{"compound": "Sr5PbS6", "space_group": "P-31m", "method": "PET-MAD-S 1.6 (machine-learned potential)", "formation energy [eV per atom]": -2.11}
{"compound": "Na2Li2SrP2", "space_group": "R-3m", "method": "DFT-PBEsol", "average electron effective mass [m₀]": 0.39}
{"compound": "CaCd2P2", "space_group": "P-3m1", "system": "+2% biaxial strain in the (0001) plane", "method": "PET-MAD-S 1.6 (machine-learned potential)", "strain energy Es [meV/atom]": 7.161, "average in-plane stress (tensile positive) [GPa]": 2.486}
{"compound": "Hf2CrSi6", "space_group": "C222", "method": "DFT-r2SCAN", "DOS near EF (about ±0.2 eV) [states/eV per atom]": 0.297}
{"compound": "Ti3NbN", "space_group": "#221", "method": "DFT-PBEsol", "formation energy [eV per atom]": -0.81}
{"compound": "γ-TeO2", "system": "-1% uniaxial strain along [001]", "method": "DFT-PBEsol", "average electron effective mass [m₀]": 0.60}
{"compound": "Rh8Co", "space_group": "#139", "method": "DFT-PBEsol", "remark": "doubtful: the run may have ended in a false, metastable or unconverged electronic or spin state", "formation energy [eV per atom]": 0.04}
{"compound": "Hf7Te", "space_group": "Fm-3m", "method": "DFT-HSE06", "calculated band gap [eV]": 0.00}
{"compound": "wurtzite InAs", "system": "+6.75% shear strain between [0001] and [1-100]", "method": "GFN1-xTB (tight binding)", "strain energy Es [meV/atom]": 4.350, "shear stress τ [GPa]": 0.736}
{"compound": "In3B2PAs4", "space_group": "#44", "method": "DFT (LDA)", "remark": "doubtful: it includes the strain energy of another functional's geometry", "formation energy [eV per atom]": 0.12}
{"compound": "Sr2MgNbO6", "space_group": "C2/m", "method": "DFT-PBEsol", "atomic volume [Å^3/atom]": 12.7}
{"compound": "Sr2Ir2GeSi", "space_group": "P4mm", "method": "DFT (LDA)", "remark": "doubtful: it relaxed to a cell whose proportions differ from the given one's by over 8%", "formation energy [eV per atom]": -0.69}
{"compound": "TiSe2", "space_group": "#186", "system": "+1.6% biaxial strain in the (0001) plane", "method": "N12", "remark": "doubtful: the average over energy may be far from the value at the Fermi level itself, and can even change the other way", "DOS near EF (about ±0.2 eV) [states/eV per atom]": 0.371}
{"compound": "Na2In2S3Te", "space_group": "#5", "method": "DFT-r2SCAN", "calculated band gap [eV]": 2.28}
{"compound": "Nb2Au", "space_group": "C2/m", "method": "DFT-HSE06", "atomic volume [Å^3/atom]": 17.7}
{"compound": "CdIn2HfO6", "space_group": "#187", "method": "SevenNet-0 (machine-learned potential)", "lowest zone-center optical phonon frequency (negative if imaginary) [cm^-1]": -133.5}
{"compound": "PbSrCrSnO6", "space_group": "F-43m", "method": "MACE-MPA-0 (machine-learned potential)", "remark": "without LO-TO splitting", "highest-frequency Γ mode without LO–TO splitting [cm^-1]": 709}
{"compound": "SrPbW2Se8", "space_group": "#82", "method": "PET-MAD-S 1.6 (machine-learned potential)", "lowest zone-center optical phonon frequency (negative if imaginary) [cm^-1]": 20.15}
{"compound": "Sr4RhAg3", "space_group": "#166", "method": "PET-OMat-S (machine-learned potential)", "elastic stiffness coefficient c44 [GPa]": 15.41, "Poisson's ratio (Voigt–Reuss–Hill average)": 0.302, "isotropic aggregate VP [km s⁻¹]": 3.116, "shear sound speed (polycrystalline) [km s⁻¹]": 1.661, "Debye temperature from elastic wave velocities [K]": 180.5}
{"compound": "C10H4P2S2", "space_group": "#14", "method": "rVV10", "average electron effective mass [m₀]": 1.08}
{"compound": "FeCo15Ni4", "space_group": "#123", "system": "at 7.5 GPa", "method": "vdW-DF2", "DOS near EF (about ±0.4 eV) [states/eV per atom]": 1.039, "electron spin polarization in an energy window around EF [%]": -65.46, "maximum spin magnetic moment on a single atom [μB]": 2.505}
{"compound": "GdNbO4", "space_group": "I41/a", "method": "DFT-PBEsol", "maximum spin magnetic moment on a single atom [μB]": 6.784}
{"compound": "SnSc2Se2Te2", "space_group": "#5", "system": "C2 order", "method": "DFT-HSE06", "formation energy [eV per atom]": -1.17}
{"compound": "Hf4S4Se3Te", "space_group": "#156", "method": "rev-vdW-DF2", "DOS near EF (about ±0.4 eV) [states/eV per atom]": 0.191}
{"compound": "CrPt", "space_group": "#51", "system": "-3% biaxial strain in the (001) plane", "method": "DFT (LDA)", "net magnetization [μB per atom]": 0.00}
{"compound": "rhombohedral double perovskite NiLa2MnO6", "method": "optPBE-vdW", "formation energy [eV per atom]": -2.72}
{"compound": "CuPtCo2O4", "space_group": "#10", "method": "DFT-PBEsol", "589 nm reflectivity [%]": 47.73, "refractive index at 589 nm": 3.222, "refractive index at 193 nm": 1.607}
{"compound": "LaAsO3", "space_group": "#160", "method": "MACE-MPA-0 (machine-learned potential)", "atomic volume [Å^3/atom]": 21.1}
{"compound": "GeZrO3", "space_group": "Pm-3m", "method": "HSE06+BSE", "589 nm reflectivity [%]": 26.01, "refractive index at 589 nm": 3.081}
{"compound": "Sn2MgO3", "space_group": "#31", "method": "DFT (LDA)", "remark": "doubtful: it includes the strain energy of another functional's geometry", "formation energy [eV per atom]": -1.72}
{"compound": "V6CrRu", "space_group": "#65", "method": "DFT-HSE06", "DOS near EF (about ±0.2 eV) [states/eV per atom]": 0.688}
{"compound": "Hf4CoP", "space_group": "#124", "system": "-1.5% uniaxial strain along [001]", "method": "DFT-r2SCAN", "lattice parameter a [Å]": 6.315, "cell length c [Å]": 5.288, "mass density [g/cm3]": 12.66, "mean NN distance [Å]": 2.658, "shortest Hf nearest-neighbour distance [Å]": 2.665, "distance from hafnium to the furthest atom in its first coordination sphere [Å]": 3.409}